Calculated properties

VTiCrTe4 (Cm), wavelength: 633, thickness: 10 / r²SCAN, from the optical spectrum / Drude plasma frequency 0.96 eV
Bi2Mg2La (P-3m1) / r²SCAN, from the optical spectrum / Drude plasma frequency 3.13 eV
LaCaGe2 (Amm2) / r²SCAN, from the optical spectrum / Drude plasma frequency 2.80 eV
SnInSb (Pnma) / r²SCAN+rVV10, from the optical spectrum / Drude plasma frequency 6.35 eV
V4Cu3O12 (Im-3) / r²SCAN, from the optical spectrum / Drude plasma frequency 1.92 eV
Nb5Se2 (I4/mmm) / r²SCAN, from the optical spectrum / Drude plasma frequency 4.07 eV
InSc (P4/mmm) / r²SCAN, from the optical spectrum / Drude plasma frequency 4.05 eV
TiHfSb (Pnma) / r²SCAN, from the optical spectrum / Drude plasma frequency 1.60 eV
Fe4Ho3Ge4 (Immm) / r²SCAN, from the optical spectrum / Drude plasma frequency 1.68 eV
Fe2Y2Si2B (C2/m) / r²SCAN, from the optical spectrum / Drude plasma frequency 2.26 eV
Ga11Se16 (P-4m2) / r²SCAN, from the optical spectrum / Drude plasma frequency 2.20 eV
platinum digermanide (Pnnm) / r²SCAN, from the optical spectrum / Drude plasma frequency 4.37 eV
ZrCu2Si2 (I4/mmm) / r²SCAN, from the optical spectrum / Drude plasma frequency 3.10 eV
Ta4GaTe4Se4 (F-43m) / r²SCAN, from the optical spectrum / Drude plasma frequency 0.53 eV
Ta2Te (P4/nmm) / r²SCAN+rVV10, from the optical spectrum / Drude plasma frequency 2.38 eV
Zr3Sc2N4 (C2/m) / r²SCAN, from the optical spectrum / Drude plasma frequency 3.41 eV
Zn2Mn6CN (P4/mmm), wavelength: 633, thickness: 10 / r²SCAN, from the optical spectrum / Drude plasma frequency 3.14 eV
Cu2Sb-type manganese aluminum germanide (P4/nmm) / r²SCAN, from the optical spectrum / Drude plasma frequency 3.63 eV
Al4Co2Mn (R-3m) / r²SCAN, from the optical spectrum / Drude plasma frequency 4.11 eV
Zn5Ag (P-62m), wavelength: 1064, thickness: 10 / PBEsol, from the optical spectrum / Drude plasma frequency 6.79 eV
PdTiGe (P-62m) / r²SCAN, from the optical spectrum / Drude plasma frequency 1.55 eV
Sr2SnBi2 (P4/mbm) / r²SCAN+rVV10, from the optical spectrum / Drude plasma frequency 3.96 eV
AlCu6Ge (Pmm2) / r²SCAN, from the optical spectrum / Drude plasma frequency 7.31 eV
Zr4YN4 (I4/m) / r²SCAN, from the optical spectrum / Drude plasma frequency 4.14 eV